Calculated properties

## TlCuF$_{3}$ (I4/mcm, No. 140)
r²SCAN results
formation energy: -1.85 eV per atom